DFT results

Calculations on a (01-12)-oriented surface of rhombohedral Sc₄RhPt₂Zn (R-3m) (RhZn-terminated, with 2 Sc beneath) with r2SCAN yield a work function φ of 3.88 eV.
With r2SCAN, we obtain for the (001) surface of LaCu (Pnma) (ending in LaCu over LaCu) a work function φ of 2.74 eV.
With r2SCAN+rVV10, we obtain for a (0001)-oriented surface of rhombohedral BaSrCuZn (R3m) (Sr-terminated, with CuZn beneath) a work function φ of 2.76 eV.
With r2SCAN, we obtain for a (103)-oriented surface of tetragonal Ba₃Sc₂O₇ (I4/mmm) (O-terminated, with Ba beneath) a work function φ of 4.49 eV.
With r2SCAN, we obtain for a (10-11)-oriented surface of hexagonal TiTaGaC (P6₃mc) (terminated by a half layer of C, with Ga and Ta beneath) a work function φ of 4.51 eV.
With r2SCAN, we obtain for a (001)-oriented surface of monoclinic La₅Pt₂ (C2/c) (LaPt-terminated, with La beneath) a work function φ of 2.92 eV.
With r2SCAN, we obtain for a (100)-oriented surface of tetragonal Co₅Ni₄ (I4/mmm) (Co₂Ni-terminated, with CoNi₂ beneath) a work function φ of 4.44 eV.
Calculations on a (111)-oriented surface of L12 zirconium trialuminide (Pm-3m) (ZrAl₃-terminated, with ZrAl₃ beneath) with r2SCAN yield a work function φ of 4.39 eV. In experiments on ZrAl3 (phase not stated), the work function is 3.31 eV (1400 K, approximate).
With r2SCAN, we obtain for a (111)-oriented surface of cubic Ni₂TiSn (Fm-3m) (Ti-terminated, with Ni beneath) a work function φ of 3.23 eV.
With r2SCAN, we obtain for a (001)-oriented surface of tetragonal TiMoCu (P4/nmm) (Cu-terminated, with Cu beneath) a work function φ of 3.73 eV.
Calculations on a (001)-oriented surface of tetragonal CrFe₆Ge (P4/mmm) (FeGe-terminated, with 2 Fe beneath) with r2SCAN yield a work function φ of 3.98 eV.
With r2SCAN, we obtain for a (111)-oriented surface of cubic ZrRuIrGa (F-43m) (terminated by a half layer of Ru, with Ga beneath) a work function φ of 4.69 eV.
Calculations on a (101)-oriented surface of tetragonal Zr₄NbC₅ (I4/mmm) (terminated by a half layer of Zr, with C, Zr, C, Zr, C and Zr beneath) with r2SCAN yield a work function φ of 3.14 eV.
With r2SCAN, we obtain for a (111)-oriented surface of MgCu4Sn-type LaMgNi₄ (Ni-terminated, with La beneath) a work function φ of 3.33 eV.
With r2SCAN, we obtain for a (101)-oriented surface of tetragonal Ba₂NiO₄ (I4/mmm) (NiO-terminated, with O beneath) a work function φ of 5.71 eV.
With r2SCAN, we obtain for the (110) surface of La5Ru3Al2 (I213) (ending in Al over Ru) a work function φ of 3.14 eV.
With r2SCAN, we obtain for the (110) surface of Ti5Si2P2 (Cmce) (ending in half a plane of Ti over Ti and Si) a work function φ of 3.48 eV.
With r2SCAN, we obtain for the (100) surface of EuMgPb (Pnma) (ending in Eu over Mg) a work function φ of 2.19 eV.
Calculations on the (011) surface of Sr3CaFe4O12 (Amm2) (ending in half a plane of O over SrCaFe2O2, 4 O and O) with r2SCAN yield a work function φ of 5.82 eV.
Calculations on a (10-10)-oriented surface of trigonal LaAl₂Ge₂ (P-3m1) (La-terminated, with AlGe beneath) with r2SCAN yield a work function φ of 2.33 eV.
With r2SCAN+rVV10, we obtain for a (100)-oriented surface of rock-salt europium sulfide (EuS-terminated, with EuS beneath) a work function φ of 2.41 eV. In the lab, EuS (cubic, Fm-3m) shows a work function of 3.3 eV.
With r2SCAN, we obtain for a (10-10)-oriented surface of hexagonal La₅Sn₃ (P6₃/mcm) (LaSn-terminated, with La beneath) a work function φ of 2.88 eV.
Calculations on the (110) surface of GeSi7 (P-43m) (ending in GeSi3 over 4 Si) with r2SCAN yield a work function φ of 5.13 eV.
With r2SCAN, we obtain for a (111)-oriented surface of cubic Ca₆InO₈ (Fm-3m) (O-terminated, with 3 Ca beneath) a work function φ of 3.81 eV.